DFT results

When the reaction N2H4* → 2 NH2* on Rh(211) precovered with 1.7 (MeCp) per nm² (slab area 1.78 × 10⁻¹⁴ cm² per cell) is calculated with r2SCAN+rVV10//rev-vdW-DF2 (remark: not checked against measurements; the layer has a lower arrangement that the search missed; the slab's lower magnetic state isn't used), the reaction energy (each species adsorbed separately) is -2.38 eV.
When F_O in amorphous In-Ga-Zn-O (In:Ga:Zn = 1:3:6) (where the host O had bonds of 1.93 Å to Ga and 1.96, 1.99 and 2.05 Å to Zn, Fermi level at the bottom of the conduction band, with respect to 1/2 F2 and 1/2 O2) is calculated with DD-PBE0 (remark: a learned potential made the glass; not checked against measurements; one site in one model; includes a lasting rearrangement of the glass), the formation energy (charge +1) is -0.44 eV.
We ran r2SCAN+rVV10 on Pb_Mo in 2H-molybdenum(IV) selenide (space group P6_3/mmc, hexagonal) (remark: the spin is unsure) and found that its unpaired electrons (charge +1) is 1, its unpaired electrons (charge 0) is 2, its unpaired electrons (charge -1) is 1, its unpaired electrons (charge -2) is 0.0, its local moment on the Pb atom (charge +1, in its PAW sphere) is 0.01 μB and its local moment on the Pb atom (charge 0, in its PAW sphere) is 0.01 μB.
When an O atom (bonded to 1 In, 2 Ga and 1 Zn; 2.99 Å from the defect) at an O vacancy holding two H (charge +2; as one H on metal and a hydroxyl; the missing O was bonded to 1 In, 1 Ga and 1 Zn; nearest metals Ga at 2.0 Å, In at 2.2 Å, Zn at 2.2 Å, Ga at 3.2 Å and Ga at 3.8 Å) in amorphous 1:4:1 indium-gallium-zinc oxide is calculated with r2SCAN (remark: such values missed their lab check; a learned potential made the glass), the quadrupole coupling C_Q of ¹⁷O is 3.02 MHz and the field-gradient asymmetry η is 0.47.
When the pre-reactive complex for the protonolysis reaction Ga(CH3)(NH2)2 + NH3 → Ga(NH2)3 + CH4 in the gas phase (in the singlet electronic state) is calculated with r2SCAN-D4//ωB97X-D3(BJ) (remark: not checked against measurements), the enthalpy at 298 K relative to the separated reactants is -59.7 kJ/mol.
When a C atom (in C12H9Co2O6; bonded to O and Co; C-O 1.23 Å, C-Co 1.66 Å) of reacted dicobalt hexacarbonyl tert-butylacetylene (split into C12H9Co2O6 (on N and Si) and H (on N)) on bare β-Si3N4 (0001) surface (coverage 0.67 × 10¹⁴ cm⁻²) is calculated with HSE06 ΔSCF on r2SCAN+rVV10 geometries (remark: not checked against measurements; the surface is metastable, as it has a lower form; other products may be lower; less sure, as electrons probably drifted into a level that the hole pulls down), the core-level C 1s binding-energy shift (relative to C bonded to O and Co in gaseous CCTBA, a mean over 6 such atoms) is -1.50 eV.
We ran ωB97M-V/SMD//B3LYP-D4 on NH4⁺-assisted Si–O cleavage by aqueous HF2⁻ in the Si(OSiH3)(OH)F-OSiH3 model of SiO2 (1 M pre-complexed etchant, +3 explicit H2O, associative route) (remark: this method missed its lab check) and found that its Gibbs energy of the reactant complex relative to the separated reactants (25 °C) is 29.4 kJ/mol, its Gibbs energy of the first intermediate relative to the separated reactants (adduct, 25 °C) is 16.3 kJ/mol, its Gibbs energy of the second intermediate relative to the separated reactants (adduct, 25 °C) is 29.5 kJ/mol, its Gibbs energy of the third transition state relative to the separated reactants (Si-O breaks, 25 °C) is 40.9 kJ/mol and its Gibbs energy of the product complex relative to the separated reactants (25 °C) is 0.3 kJ/mol.
When the reaction B-N + H2 → B-H + H-N of one molecule with one B-N bond in amorphous sp²-bonded BN (at one 1.51 Å bond picked for a low transition state and for a low product, with the attacked B bonded to 3 N, and the leaving N to 3 B at angles of 105° and 135° to the bond, at the transition state) is calculated with r2SCAN+rVV10 (remark: the glass is a bond-switching model), the imaginary wavenumber with the rest of the glass held still is 809 cm-1, the distance from the attacked B to the leaving N is 1.99 Å, the distance from the attacked B to the molecule's attacking H is 1.36 Å, the distance from the molecule's attacking H to the transferred H is 0.91 Å and the distance from the leaving N to the transferred H is 1.56 Å.
When the Lu_Hf–Nb_Hf complex in monoclinic hafnium(IV) oxide (charge-state-specific ground-state geometry) is calculated with HSEsol (remark: the supercell may bias an open shell's anisotropy; not checked against measurements), the lowest principal value of the elastic dipole (positive if it expands the crystal) (charge +1, Fermi level at the valence band top) is -0.7 eV, the middle principal value of the elastic dipole (positive if it expands the crystal) (charge +1, Fermi level at the valence band top) is 0.6 eV and the highest principal value of the elastic dipole (positive if it expands the crystal) (charge +1, Fermi level at the valence band top) is 2.5 eV.
We ran TASK on r2SCAN+rVV10 geometries on 2H-MoTe2 (P63/mmc) with V on 4.17% of the Mo sites (5.4×10²⁰ cm⁻³) (bulk layered crystal, periodic array of neutral dopants, at the undoped r2SCAN+rVV10 lattice, no spin-orbit coupling) (remark: not checked against measurements) and found that its spectral weight kept by the unfolded band (at the Fermi surface) is 61 %, its share of the band on V (at the Fermi surface) is 13 % and its share of the band on the replaced atom before doping (at the Fermi surface) is 3.0 %.
When a bilayer of SnSSe (S-Sn-Se from the bottom) on GaSe in AbbA AbC stacking (sites lettered from the bottom, anions in capitals, strained to a common lattice) is calculated with HSE06-D3(BJ) on r2SCAN+rVV10 geometries (remark: not checked against measurements), the electrostatic potential step (vacuum above minus below) is 312.4 mV.
When Ge diffusion in bulk hcp Ru is calculated with r2SCAN (remark: this method missed its lab check), the activation energy including any defect formation is 4.45 eV.